Calculations on Au5Ag6Sn intermetallic (space group Immm) with DFT-PBEsol yield a bulk modulus B_0 of 133 GPa. Calculations on indium at the lead position in sodium lead iridium hydride (NaPbIrH6) (space group F-43m) (site fraction 1/4) with DFT (r2SCAN) yield a unit cell dimension a of 7.362 Å, a mean distance between the dopant and its 12 nearest neighbours of 2.566 Å and an atomic volume change ΔΩ/Ω_0 of -2.759 %.